| compound | symmetry | case | theory | remark | result | observed |
|---|---|---|---|---|---|---|
| gas-phase ligand exchange between In(CH3)3 and SiH2Cl2 to form InH(CH3)2 and SiHCl2CH3 | - | - | PW6B95-D3(BJ)//ωB97X-D3(BJ) | not checked against measurements | H(TS) − H(separated reactants) at 298 K on the singlet (S = 0) surface 68.2 kJ mol⁻¹ | - |
| rutile-structured TiO2 with Ti-site Sn substitution (1 in 8 f.u.) | - | (110) film coherently strained to SnO2, space group Cm, axes of the ideal rutile cell with a ≤ b | PBEsol on r2SCAN+rVV10 geometries | this method missed its lab check | ion-clamped dielectric constant in the a direction 6.35; clamped-ion permittivity along the b axis 6.35; ε^∞_cc 7.09 | - |
| bare amorphous InGaZnO4 substrate | - | surface O atom (bonded to Ga, Zn and In, and to Hf of the adsorbate; 1.7 Å below the adsorbate-free surface's top heavy atom) beside intact adsorbed HfCl4, adsorbate coverage of 0.86 per nm² | r2SCAN+rVV10 | one small patch, and a learned potential made the glass | bond distance R(O–Ga) 1.92 Å; bond distance R(O–Zn) 2.00 Å; bond distance R(O–In) 2.40 Å; O(surface)-Hf(adsorbate) bond distance 2.23 Å | - |
| tetragonal TaP | I41md, tetragonal | free-standing 1.24 nm diameter [110] nanowire, 36 atoms per unit cell, composition Ta18P18, T = 300 K, transport along the wire axis | PBEsol + non-self-consistent spin-orbit coupling on rescaled r2SCAN geometries | not checked against measurements; partly reconstructed from the ideal cut; the k-mesh may miscount a channel | ballistic Landauer conductance at μ − EF = -0.2 eV 4.83 G₀; ballistic Landauer conductance at μ − EF = -0.1 eV 4.33 G₀; ballistic Landauer conductance at μ − EF = +0.1 eV 3.71 G₀; ballistic Landauer conductance at μ − EF = +0.2 eV 3.40 G₀ | - |
| Σ11(113)[1-10] symmetric tilt GB in fcc Ag | - | - | GGA-PBEsol | the same calculation in r2SCAN missed its lab check; sensitive to the k-points | EGB 0.221 J/m^2 | - |
| aqueous half-reaction [MoOCl(OH)3(H2O)]⁻ + H⁺ + e⁻ ⇌ [MoCl(OH)4(H2O)]⁻ | - | - | r2SCAN-D4/SMD//B3LYP-D4 with no outer waters | the same calculation in ωB97M-V/SMD missed its lab check; the method's mean absolute error on like measurements is 0.26 V | standard electrode potential vs SHE -0.65 V | - |
| 0.25 ML O(hcp)/Ru(0001) in the (2×2) phase | - | reaction Ru(dmbd)(CO)3 → C9H9O3Ru* + H* (by C-H scission, on the surface's metal atoms; Ru(dmbd)(CO)3 = tricarbonyl(2,3-dimethylbutadiene)ruthenium), 1.01 nm² surface unit cell | optB88-vdW//r2SCAN+rVV10 | r2SCAN+rVV10 missed its lab check on barriers | energy barrier with respect to the adsorbed state 1.66 eV; apparent activation energy relative to the separated reactants -1.16 eV | - |
| zinc-blende ZnTe | - | Ag(Zn) center | r2SCAN+rVV10 with HSE06 band edges | spin-orbit coupling matters here, and is left out; less sure for a partly filled d or f shell; this method missed its lab check | charge-state transition level (0/-) referenced to the VBM 0.21 eV; charge-state transition level (0/-) under the CBM 2.11 eV | ZnTe (F-43m): defect level above the valence band 121 meV (for Ag, acceptor), defect level above the valence band 110 meV (for Ag, acceptor) |
| the gas-phase reaction HfCp2Me2 → HfCpMe2 + Cp | - | - | ωB97M-V//PBE0-D3(BJ) | not checked against measurements | DH_298 (bond dissociation enthalpy) 441.5 kJ mol⁻¹; ΔrG (298 K, 1 bar) 369 kJ mol⁻¹; ΔrG (500 K, 1 bar) 322 kJ mol⁻¹; ΔrG (700 K, 1 bar) 277 kJ mol⁻¹ | - |
| clean (001)-oriented C54 TiSi2 surface | - | intact adsorbed iPrOH, adsorbate coverage of 0.64 per nm² | r2SCAN on r2SCAN+rVV10 geometries | the thin slab distorts; the surface is metastable, as it has a lower form | work function with the adsorbate present 3.12 eV | - |
| splitting of surface-bound H2O into surface-bound OH and one hydrogen adatom on the nickel/silicon-terminated (010) face of NiSi (b the shortest axis, c the longest) | - | - | r2SCAN+rVV10//rev-vdW-DF2 | the same calculation in rev-vdW-DF2 missed its lab check | intrinsic activation energy of the surface step, from the adsorbed reactant 0.11 eV; apparent activation energy relative to the gas-phase reactant -0.66 eV | - |
| Si–N bond scission in Si(NH2)3-NHBH2, a molecular model of SiBN, via acidic hydrolysis with H3O⁺ in water | - | 3 additional explicit water molecules, 1 M etchant, associative mechanism | r2SCAN-D4/SMD//B3LYP-D4 | this method missed its lab check | relative Gibbs energy of the pre-reactive complex (25 °C, separated reactants as zero) -21.6 kJ mol⁻¹; G_rel of the 1st TS (forming Si–O bond, 25 °C, zero at separated reactants) -2.0 kJ mol⁻¹; G_rel of the 1st intermediate (adduct, T = 25 °C, referenced to separated reactants) -31.6 kJ mol⁻¹; G(TS2, 3 H transfers) − G(separated reactants) at 25 °C -18.5 kJ mol⁻¹; Gibbs free energy of the second intermediate (adduct) relative to the separated reactants at 25 °C -84.9 kJ mol⁻¹; free energy of TS3 with respect to the isolated reactants at 25 °C for Si–O bond formation with 2 hydrogen transfers -31.0 kJ mol⁻¹ | - |
| CH3C(CH)OH on the (211) surface of rhodium | - | - | rev-vdW-DF2 | - | d_min(C–Rh), adsorbate C to surface Rh 2.01 Å; longest C–H bond in the adsorbed species 1.10 Å; maximum C-C bond length within the adsorbate 1.50 Å; d(C–O) in the adsorbate 1.35 Å; d(O–H) in the adsorbate 0.99 Å | - |
| pristine AlN(10-10) | - | Si atom (bonded to H and 3 N) of intact adsorbed SiH(NMe2)3, adsorbate coverage of 1.08 per nm² | HSE06 ΔSCF on r2SCAN+rVV10 geometries | its lab check passed, but had no case like this; at best metastable, as a reacted form is lower | EB(Si 2p3/2) (adsorbate-free surface E_vac = 0, calibrated to one experimental line) 107.66 eV | - |
| bare Cu(111) | - | surface Cu atom (bonded to 9 Cu, and to Br of the adsorbate; level with the adsorbate-free surface's top heavy atom; one of 3 alike) beside reacted BrF3 (split into Br (on Cu) and 3 × F (on Cu)), coverage 1.14 per nm² | r2SCAN+rVV10 | other products may be lower | min. Cu-Cu bond distance 2.45 Å; upper end of the Cu–Cu bond-length range 2.55 Å; Cu(surface)-Br(adsorbate) bond distance 2.50 Å | - |
| H2PO4⁻ attack on an In(OH)2(H2O)-OIn(OH)2(H2O) cluster representing In2O3 with In–O bond rupture in aqueous medium | - | plus 3 explicit H2O, etchant conc. 1 M, route beginning with attachment of the incoming group to the metal | ωB97M-V/SMD//B3LYP-D4 | this method missed its lab check; includes the metal's uptake of water; the metal may hold too few waters; forms with a further bridge, which can be much lower, were left out | electronic energy ΔE of the product complex referenced to the free reactants -126.0 kJ mol⁻¹ | - |
| S adsorbed on clean Al(110), coverage 1.1 nm⁻² | - | reaction S(g) → S(surface), surface unit cell of 0.90 nm² | r2SCAN+rVV10 | this method missed its lab check | average ΔE of reaction over the coverage range from zero to the present coverage -5.06 eV | - |
| wurtzite CoO(0001) with 5.7 bridging OH per nm² (a model of cobalt's native oxide) | - | reaction O-H* + HfCp(OMe)3 → O-Hf(OMe)3* + CpH (HfCp(OMe)3 = (cyclopentadienyl)trimethoxohafnium), 1.40 nm² cell | optB88-vdW//r2SCAN+rVV10 | not checked against measurements; other bonds change too; this method nearly closes the oxide's gap | reaction energy to the adsorbed products, relative to the separated reactants -2.28 eV; reaction energy from the separated reactants to the separated products -1.73 eV; product desorption energy 0.55 eV | - |
| InH + F⁺ + 2e⁻ channel in the electron ionization of gas-phase InHF | - | - | B2GP-PLYP-D3(BJ)//ωB97X-D3(BJ) | not checked against measurements | thermochemical reaction threshold ΔE(0 K) 20.92 eV | - |
| PF3* → PF2* + F* on the Si-terminated tetragonal MoSi2(112) surface | - | - | harmonic transition-state theory on RPBE//rev-vdW-DF2 | - | log10 of the reverse rate coefficient in s⁻¹ per surface site at 300 °C, for unit coverages of the reacting species -2.7; log10 γ at 300 °C, γ = reaction probability per gas-surface collision -7.9 | - |
| wz-Ga0.75Sc0.25N with a cation-site B concentration of 8.33% | - | zero stress, single Ga32Sc12B4N48 SQS, lowest-energy unconstrained switching path found, 48 f.u. reversed | r2SCAN+rVV10 | not checked against measurements | polarization switching barrier 77.3 meV per formula unit | - |
| cubic BAs | - | Cr(B) center | HSE | this method missed its lab check on levels | zero-phonon line for hole capture in charge state -1 1.31 eV; lattice relaxation energy for hole capture by the -1 charge state 0.11 eV; mean phonon energy Eph for capture of a hole by the -1 charge state 52 meV; lower-bound Huang-Rhys factor for capture of a hole by the defect with charge -1 2.1; classical NMP hole-capture barrier (initial charge state -1) 3.28 eV; peak photon energy emitted if hole capture by the -1 charge state is radiative 1.20 eV | - |
| tetragonal Al3Ti | I4/mmm, tetragonal | Mg(Al) center, most favorable crystallographically distinct site, rich conditions limited only by the pure elements or spontaneous vacancies, no other intermetallics or compounds included | optB86b-vdW on r2SCAN geometries | not checked against measurements | dissolution energy of Mg from bulk Mg (Ti-rich) 0.44 eV; dissolution energy of Mg from bulk Mg (Al-rich) 0.98 eV | - |
| free-standing brookite TiO2(001) slab with 6 cation layers | - | H2O adsorbed on both surfaces at 1 per 50 Å² each, indexed to lattice parameters 9.2, 5.4 and 5.1 Å | r2SCAN+rVV10 | not checked against measurements | in-plane surface stress τ in the direction of the 5.44 Å cell vector (positive in tension) 1.73 N/m; diagonal component of the surface stress tensor perpendicular to the 5.44 Å lattice vector (tension taken as positive) 0.42 N/m; magnitude of the shear component of the surface stress along the 5.44 Å axis 0.02 N/m | - |